Calculated properties

Calculations on the (100) surface of NiFeYSi2 (I-4m2, no. 119) (7.7 Å thick film) with RPBE (remark: doubtful: it includes the strain energy of another functional's geometry) yield a surface energy γ of 2.01 J/m2.
Calculations on ReMoS4 (Pm, no. 6) with vdW-DF-cx yield an atomic volume of 17.3 Å3/atom.